crystal, case, method, remark, "formation energy referenced to the neutral as-built site, charge state 0 [eV]"
regular Zn atom (as a self-trapping site) near the interface of amorphous HfO2 on amorphous InGaZn4O7, "4.4 Å into the amorphous InGaZn4O7 from interface 2, at a site bonded to 4 O, Fermi level at the VBM of amorphous InGaZn4O7", HISS, one site in one model; not checked against measurements, 0.01
regular Hf atom (as a self-trapping site) near the interface of HfO2/SiO2 on Si(001) (model 2), "5.0 Å into the amorphous HfO2 from interface 2, the first interface of SiO2 with HfO2, at a site bonded to 6 O, Fermi level at the VBM of Si", r2SCAN meta-GGA, one site in one model; not checked against measurements, 0.00
regular Si atom (as a self-trapping site) near the interface of HfO2/SiO2 on Si0.75Ge0.25(001) strained to Si, "2.4 Å into the amorphous SiO2 from interface 1, the upper (001) face of Si0.75Ge0.25 against SiO2, at a site bonded to 4 O, Fermi level at the VBM of Si0.75Ge0.25", r2SCAN meta-GGA, one site in one model; not checked against measurements, 0.00
a regular Zn atom (as a self-trapping site) near the interface of amorphous Al2O3 on amorphous InGaZn4O7, "0.4 Å into the amorphous InGaZn4O7 from interface 2, at a site bonded to 4 O, Fermi level at the VBM of amorphous InGaZn4O7", r2SCAN meta-GGA, one site in one model; not checked against measurements, 0.00